First-principles data

With SevenNet-l3i5 (machine-learned potential), we obtain for Ga4N2PAs [I-42m, No. 121] a V/N of 16.3 Å³ per atom.
With MACE-MPA-0 (machine-learned potential), we obtain for SnPbSi [P-3m1] a V/N of 31.5 Å³ per atom.
Calculations on Ga3Al2BAs6 [P3m1] (+0.8% biaxial strain in the (0001) plane) with GFN1-xTB (tight binding) yield a V/N of 21.6 Å³ per atom.
Calculations on InGaBAlP4 [Pm] (-3.6% uniaxial strain along [001]) with DFT-PBEsol yield a V/N of 18.7 Å³ per atom.